Calculated properties

The (110) face of Ti5WCo4 in No. 123 (8.5-Å-thick slab) was studied in r2SCAN meta-GGA, where its specific surface energy equals 2.16 J m⁻².

ordered MgMo0.5W0.5Se4 in No. 3 was studied in HSE06 hybrid DFT (remark: doubtful: it includes the strain energy of another functional's geometry), where its formation energy per atom equals -0.45 eV per atom.

Cd_Mg (site 2 of 2) in Mg2ZrFeRh4 in No. 123 (1 out of 8) was studied in DFT (PBEsol), where its substitution energy equals 0.54 eV.

Within HSE12s, neutral Va_In (next to 3 N) in ordered In1.5Ga1.5N2As in No. 8 (36-atom supercell) is found to have an electronic density of states near the Fermi level (within about 0.4 eV) of 0.058 states/eV per atom.

A neutral S-on-Ti antisite in a sheet of TiS3 (32-atom cell) was studied in rev-vdW-DF2 (remark: doubtful), where its VBM depth below vacuum equals 5.27 eV.

Within DFT-LDA, a (111)-oriented film of MoO2 (molybdenum(IV) oxide) (~8 Å thick, outermost O replaced by S) is found to have an electronic density of states near the Fermi level (within about 0.2 eV) of 0.721 states/eV per atom, a spin polarization near EF of -5.10 % and a largest on-site spin moment of 1.361 μB.

Pt_Ta (site 1 of 2) in 6R-tantalum(IV) selenide (1 out of 8) was studied in r2SCAN meta-GGA (remark: doubtful: it includes the strain energy of another functional's geometry), where its substitution energy equals 2.04 eV.

Within rVV10, Ta_Sn (site 1 of 2) in ZrSnS4 in No. 1 (1 out of 4) is found to have a substitution energy of -2.39 eV.

As measured, CaMoO4 (I41/a) has a Poisson's ratio of 0.29, a longitudinal speed of sound of 5.634 km/s (293 K, Hill average from single-crystal elastic constants), a transverse speed of sound of 3.06 km/s (293 K, Hill average from single-crystal elastic constants) and a Debye temperature of 432.8 K (298 K, from elastic constants, Hill average from single-crystal elastic constants, ultrasonic pulse). CaMoO4 (calcium molybdenum oxide) in No. 125 was studied in DFT (PBEsol), where its single-crystal elastic constant C44 equals 28.59 GPa, its Poisson's ratio (Voigt–Reuss–Hill average) equals 0.328, its longitudinal acoustic velocity (polycrystalline average) equals 5.342 km/s, its transverse sound velocity vt of the polycrystalline aggregate equals 2.701 km/s and its Debye temperature (elastic) equals 388.0 K.

orthorhombic beryllium silicon nitride was studied in HSE06 hybrid DFT, where its formation energy per atom equals -1.36 eV per atom.

The (111) face of TaH2 (tantalum dihydride) in No. 225 (5.2-Å-thick slab) was studied in MACE-MPA-0 (machine-learned potential), where its specific surface energy equals 1.09 J m⁻².

TiPt3Cu2 in No. 10 was studied in r2SCAN meta-GGA, where its average volume per atom equals 14.0 Å3/atom.

Cd_Ta in γ-Ba4Ta2O9 in No. 176 (1 out of 4) was studied in r2SCAN meta-GGA, where its substitution energy equals 12.79 eV.

A (10-10) film of Pt3GeBi5 (about 11 Å thick (on the ordered crystal's own axes), with Sb for the outermost Bi) was studied in DFT (PBEsol), where its work function φ equals 4.57 eV.

Within PBEsol+D3(BJ), a nanosheet of Te2As2Se in No. 166 (3 layers thick) is found to have a CBM depth below vacuum of 4.25 eV.

Within BEEF-vdW, Al substituting for Ni in Sr3NiIrO6 in R-3c (1 in 4) (remark: doubtful: it includes the strain energy of another functional's geometry) is found to have a substitution energy of -4.93 eV.

WV3Se8 in No. 8 was studied in HSEsol, where its total magnetic moment per atom equals 0.25 μ_B/atom.

Within HSE06 hybrid DFT, InGaAsSb in P3m1 is found to have an average volume per atom of 28.6 Å3/atom.

Ir3Ni in No. 123 was studied in TM, where its electronic density of states near the Fermi level (within about 0.4 eV) equals 1.106 states/eV per atom.

Zn3HgS3Se in Amm2 was studied in PET-OMAD-S (machine-learned potential), where its average volume per atom equals 21.4 Å3/atom.

A neutral Zn vacancy (site 4 of 6) in CdZn3S3Te in P3m1 (48-atom cell, from the pure elements) was studied in MS1 (remark: doubtful: it includes the strain energy of another functional's geometry), where its formation enthalpy equals 3.08 eV.

PtSn2V2Se10 in No. 8 was studied in rVV10 (remark: doubtful), where its electronic density of states near the Fermi level (within about 0.4 eV) equals 0.581 states/eV per atom, its spin polarization near EF equals 0.44 % and its largest on-site spin moment equals 1.206 μB.

Within PET-OMat-S (machine-learned potential), MgVCo2 in P4/mmm is found to have an average volume per atom of 13.0 Å3/atom.

Within TPSS, neutral Se_S (next to 2 Hf and 1 Ti) in a sheet of Hf2TiS4Se2 (27-atom supercell, referenced to the pure elements) (remark: doubtful: it includes the strain energy of another functional's geometry) is found to have a formation enthalpy of 0.33 eV.